Computed values

Task: estimate the r2SCAN meta-GGA result for ScFeRh2Sb2 (space group Pmn2_1, #31).
Answer: nearest neighbours (Fe–Rh) 2.52 Å, nearest neighbours (Rh–Sb) 2.61 Å and nearest neighbours (Sc–Rh) 2.70 Å

Q: What does r2SCAN meta-GGA give for LaY2Pd (space group Cmcm, #63)?
A: The mean Bader basin volume (La) is 32.7 Å³, the mean Bader basin volume (Y) is 25.4 Å³ and the mean Bader basin volume (Pd) is 35.8 Å³.

Task: estimate the r2SCAN meta-GGA result for NdMg12 (space group I4/mmm, #139).
Answer: interband ε2 (0.5 eV) 91, interband ε2 (0.75 eV) 64, interband ε2 (1 eV) 51, interband ε2 (1.25 eV) 52, interband ε2 (1.5 eV) 47 and interband ε2 (2 eV) 22

Task: estimate the r2SCAN+rVV10 result for CH8CuN2O5P2 (space group C2/c).
Answer: field gradient Vzz (N) -7.71 ×10²¹ V/m², field gradient's asymmetry (N) 0.30, quadrupole coupling size (N) 3.81 MHz, highest NQR line (N) 3.15 MHz, field gradient Vzz (Cu) -18.4 ×10²¹ V/m² and field gradient's asymmetry (Cu) 0.09

Task: estimate the r2SCAN meta-GGA result for Ba3Nb16O23 (space group Cmmm, #65) (remark: metallic, and in good metals electrons carry most of the heat).
Answer: bulk over shear modulus 1.81, longitudinal sound speed 7.00 km/s, transverse sound speed 3.95 km/s, mean sound speed 4.39 km/s, Debye temperature 556 K and minimum lattice thermal conductivity 1.5 W/(m K)

Q: What does r2SCAN+U+rVV10 give for BaCoBr4 (space group I4_1/amd, #141)?
A: The net magnetic moment is 0.00 μB per atom.

Q: What does r2SCAN meta-GGA give for BaAu11Ga (space group C2/m, #12)?
A: The colour CIELAB (L*) is 83, the colour CIELAB (a*) is 3, the colour CIELAB (b*) is 13 and the colour CIELAB (C*) is 13.

Q: What does r2SCAN meta-GGA give for CaMgZnGa2 (space group I-4m2, #119)?
A: The formation energy is -0.38 eV per atom.